Simulation summary

## α-Li2IrO3 (C2/m), (010) surface, 8.4 Å film
DFT (r2SCAN) results
conduction band minimum below the vacuum level: 5.3 eV

## Na4InBr5, (100) thin film, thickness ≈ 14 Å, indexed as {310} in the underlying cubic cell
hybrid DFT (HSE06) results
conduction band minimum below the vacuum level: 1.6 eV

## NaAgIn2Te4(100) slab (I-42m), 6.4 Å thick film
DFT (PBEsol) results
conduction band minimum below the vacuum level: 4.1 eV

## Cs2PdS2(010) slab (Immm), 18.4 Å thick film
r2SCAN+SOC results
conduction band minimum below the vacuum level: 3.0 eV